First-principles data

[r2SCAN] Sr₂HfNbO₆ (#123): formation energy per atom = -3.41 eV atom⁻¹